Computed values

Task: estimate the HSE06 result for nitrogen vacancy (V_N) in the vicinity of the Si3N4/Si(001) interface (z = 4.3 Å into a-Si3N4 (z = 0 at interface 2), bonding neighbors: 3 Si) (remark: one site in one model).
Answer: spin-only total magnetic moment of the supercell, charge state -1 0.00 Bohr magnetons and shortest Si–Si internuclear distance across the vacancy with defect charge q = -1 2.47 Å

Q: What does HSE06 give for V_N near the interfaces of SiO2 on polar-terminated GaN (1.3 Å deep in GaN from interface 1, the Ga-polar (0001) face of GaN in contact with SiO2, 4-fold Ga coordinated) (remark: one site in one model; the defect moves or rebonds away from this site)?
A: The spin-only total magnetic moment of the supercell, charge state 0 is 1 Bohr magnetons, the shortest Ga–Ga internuclear distance across the vacancy with defect charge q = 0 is 3.27 Å and the Hirshfeld spin moment of the Ga atom carrying the most spin, charge state 0 is 0.51 Bohr magnetons.

Q: What does HSE06 give for magnesium substituting for indium together with added hydrogen near the amorphous Al2O3/amorphous In3GaZn2O8 interface (2.4 Å into the a-In3GaZn2O8 from interface 1) (remark: one site in one model)?
A: The spin-only total magnetic moment of the supercell, charge state 0 is 0.00 Bohr magnetons.

Task: estimate the HSE06 result for a Si vacancy with added H near the interface of HfO2/SiO2 on Si0.75Ge0.25(001) strained to Si (depth 3.1 Å in Si0.75Ge0.25 from interface 1, upper Si0.75Ge0.25(001)/SiO2 interface) (remark: one site in one model).
Answer: spin-only total magnetic moment of the supercell, charge state -4 1 Bohr magnetons, shortest interatomic distance from the H atom to a bonded neighbour, Si, charge state -4 1.489 Å, partial charge of the hydrogen atom from intrinsic atomic orbitals, charge state -4 -0.06 e and Hirshfeld spin moment of the Si atom carrying the most spin, charge state -4 0.23 Bohr magnetons

Task: estimate the HSE06 result for an O vacancy with added SH near the interface of amorphous Al2O3 on amorphous InGaZnO4 (0.6 Å into the amorphous Al2O3 from interface 1) (remark: one site in one model; the passivant doesn't stay bonded at the defect).
Answer: spin-only total magnetic moment of the supercell, charge state +3 0.00 Bohr magnetons

Task: estimate the HSE06 result for an adatom of Fe on free-standing monolayer 2H-WSe2 (remark: such sites, shapes and spins missed their lab check).
Answer: overall spin moment when the charge is +1 3 Bohr magnetons, dNN(Fe–Se), q = +1 2.43 Å, out-of-plane height of Fe above the monolayer's outer atomic plane in the +1 charge state 1.45 Å, q_Bader(Fe), charge state +1 0.68 e, overall spin moment when the charge is 0 4 Bohr magnetons and dNN(Fe–Se), q = 0 2.51 Å

Task: estimate the HSE06 result for a regular Si-Si bond with added 2 H near the interface of SiO2 on Si(001) (0.2 Å into the a-SiO2 from interface 2) (remark: one site in one model).
Answer: spin-only total magnetic moment of the supercell, charge state 0 0.00 Bohr magnetons

Task: estimate the RPBE-D3(0) on r²SCAN+rVV10 geometries result for an isolated N atom on a free-standing pristine graphene sheet (translocation transition state) (remark: bonds of the sheet break open; the spin state depends on the k-mesh).
Answer: total spin magnetic moment 0.84 Bohr magnetons

Task: estimate the HSE06 result for Ta on Zr's site in free-standing monolayer 1T-ZrSe2 (remark: such sites, shapes and spins missed their lab check).
Answer: overall spin moment when the charge is +1 0.0 Bohr magnetons, dNN(Ta–Se), q = +1 2.56 Å, q_Bader(Ta), charge state +1 2.05 e, overall spin moment when the charge is 0 1 Bohr magnetons, dNN(Ta–Se), q = 0 2.61 Å and q_Bader(Ta), charge state 0 1.92 e

Task: estimate the HSE06 result for interstitial H near the interface of pseudomorphic Al0.25Ga0.75N on GaN(0001) (2.5 Å into the Al0.25Ga0.75N from interface 1, the Ga face, (0001), of GaN against Al0.25Ga0.75N, bonded to 1 N at charge +1, bonded to 3 Ga at charge -1) (remark: one site in one model).
Answer: spin-only total magnetic moment of the supercell, charge state -1 0.00 Bohr magnetons, shortest interatomic distance from the H atom to a bonded neighbour, Ga, charge state -1 1.827 Å and partial charge of the hydrogen atom from intrinsic atomic orbitals, charge state -1 -0.25 e

Q: What does HSE06 give for a Si dangling bond (backed by three C) with added SH near the interface of SiO2 on the polar faces of 4H-SiC (0.8 Å deep in 4H-SiC, interface 1, Si-face (0001) 4H-SiC/SiO2) (remark: one site in one model)?
A: The spin-only total magnetic moment of the supercell, charge state +1 is 1 Bohr magnetons and the Hirshfeld spin moment of the S atom carrying the most spin, charge state +1 is 0.62 Bohr magnetons.

Task: estimate the HSE06 result for an O vacancy near the interface of amorphous SiO2 on amorphous InGaZnO4 (model 2) (2.1 Å into the amorphous InGaZnO4 from interface 2, at a site bonded to 1 Ga + 2 In + 1 Zn) (remark: one site in one model; a charge may be bound only by the small cell).
Answer: spin-only total magnetic moment of the supercell, charge state +1 1 Bohr magnetons, shortest Ga–In separation across the vacancy, charge state +1 3.17 Å and Hirshfeld spin moment of the In atom carrying the most spin, charge state +1 0.12 Bohr magnetons

Task: estimate the HSE06 result for C-for-S substitution in a freestanding 2H-phase MoS2 monolayer (remark: such sites, shapes and spins missed their lab check).
Answer: overall spin moment when the charge is -1 1 Bohr magnetons, dNN(C–Mo), q = -1 2.03 Å and q_Bader(C), charge state -1 -0.92 e

Task: estimate the HSE06 result for O vacancy with added H near the amorphous HfO2/amorphous InGa3Zn2O8 interface (2.0 Å into the a-HfO2 from interface 1) (remark: one site in one model).
Answer: spin-only total magnetic moment of the supercell, charge state +1 0.00 Bohr magnetons, shortest interatomic distance from the H atom to a bonded neighbour, Hf, charge state +1 2.106 Å and partial charge of the hydrogen atom from intrinsic atomic orbitals, charge state +1 -0.31 e

Task: estimate the HSE06 result for an O vacancy with 2 of its neighboring O swapped for 2 N, near the a-HfO2/a-In2O3 interface (0.6 Å into the a-In2O3 from interface 1) (remark: one site in one model).
Answer: spin-only total magnetic moment of the supercell, charge state -2 0.00 Bohr magnetons

Q: What does HSE06 give for a vacancy of Pd in free-standing monolayer PdSe2 (pentagonal) (remark: may be a broken-symmetry spin state; such sites, shapes and spins missed their lab check)?
A: The overall spin moment when the charge is +1 is 1 Bohr magnetons and the overall spin moment when the charge is 0 is 0.0 Bohr magnetons.

Task: estimate the HSE06 result for a complex of added H and an N dangling bond (back bonds to two Ga and one Al) in the vicinity of the Al2O3–Al0.25Ga0.75N(0001) interface (depth 1.3 Å in the Al0.25Ga0.75N, N-polar (000-1) face against Al2O3, interface 2) (remark: one site in one model).
Answer: spin-only total magnetic moment of the supercell, charge state 0 0.00 Bohr magnetons

Q: What does r²SCAN+rVV10 give for one Kr atom on free-standing monolayer h-BN with a ten-atom hole (two fused rings) whose 8 rim atoms each carry one H (the relaxed defect's two sides differ, and one is called the upper, in its physisorption well on the way out below)?
A: The total spin magnetic moment is 0.00 Bohr magnetons.

Q: What does HSE06 give for titanium substituting for hafnium near the interface of amorphous HfO2 on amorphous SiO2 (z = 0.4 Å into a-HfO2 (z = 0 at interface 2), bonding neighbors: 7 O) (remark: one site in one model)?
A: The spin-only total magnetic moment of the supercell, charge state -4 is 2 Bohr magnetons, the shortest interatomic distance from the Ti atom to a bonded neighbour, O, charge state -4 is 2.136 Å, the partial charge of the titanium atom from intrinsic atomic orbitals, charge state -4 is 0.99 e and the Hirshfeld spin moment of the Ti atom carrying the most spin, charge state -4 is 1.63 Bohr magnetons.

Task: estimate the HSE06 result for the in-layer S interstitial in free-standing 2H Janus MoSSe monolayer (remark: the same atoms are lower as another defect; such sites, shapes and spins missed their lab check).
Answer: overall spin moment when the charge is +2 0.0 Bohr magnetons, overall spin moment when the charge is +1 1 Bohr magnetons, overall spin moment when the charge is 0 0.0 Bohr magnetons and overall spin moment when the charge is -1 1 Bohr magnetons

Q: What does HSE06 give for P_Se in free-standing monolayer 1T-HfSe2 (remark: such sites, shapes and spins missed their lab check)?
A: The overall spin moment when the charge is -1 is 0.0 Bohr magnetons, the dNN(P–Hf), q = -1 is 2.51 Å and the q_Bader(P), charge state -1 is -1.33 e.

Task: estimate the HSE06 result for an O vacancy near the interface of amorphous Al2O3 on amorphous InGa3Zn2O8 (3.9 Å into the amorphous InGa3Zn2O8 from interface 2, at a site bonded to 2 Ga + 1 Zn) (remark: one site in one model).
Answer: spin-only total magnetic moment of the supercell, charge state +1 1 Bohr magnetons, shortest Ga–Zn separation across the vacancy, charge state +1 3.01 Å and Hirshfeld spin moment of the Ga atom carrying the most spin, charge state +1 0.35 Bohr magnetons

Task: estimate the HSE06 result for defect complex V_O + 2 H near the heterointerface of an amorphous Al2O3 film on amorphous SiO2 (0.6 Å into the a-Al2O3 from interface 1) (remark: one site in one model).
Answer: spin-only total magnetic moment of the supercell, charge state +1 1 Bohr magnetons and Hirshfeld spin moment of the Al atom carrying the most spin, charge state +1 0.39 Bohr magnetons

Task: estimate the HSE06 result for oxygen vacancy (V_O) close to the interface between amorphous ZrO2 and amorphous Al2O3 (z = 4.2 Å into a-ZrO2 (z = 0 at interface 1), bonding neighbors: 3 Zr) (remark: one site in one model).
Answer: spin-only total magnetic moment of the supercell, charge state -2 0.00 Bohr magnetons and shortest Zr–Zr internuclear distance across the vacancy with defect charge q = -2 3.57 Å